DFT results

According to r2SCAN, Mg₄YSc₃Ir₂ (space group #38) (-0.75% biaxial strain parallel to (010)) (remark: doubtful) has a density of states within about 0.2 eV of the Fermi level of 0.459 states/eV per atom.